First-principles data

formula & space group & functional & result \\
\hline
La2Ir3Ga & R-3m & r²SCAN & stiffness matrix element C$_{11}$ 246 GPa; stiffness matrix element C$_{12}$ 84.6 GPa; stiffness matrix element C$_{13}$ 114 GPa; stiffness matrix element C$_{33}$ 258 GPa; stiffness matrix element C$_{44}$ 23.5 GPa; stiffness matrix element C$_{14}$ 1.6 GPa \\
Co$_2$MnS$_4$ & P4$_1$22 & r²SCAN & volume 16.0 Å³/atom \\